{"compound": "WS₃", "space_group": "Pbcn", "system": "at 1.5 GPa", "method": "TM", "mean electron effective mass [m_e]": 0.36}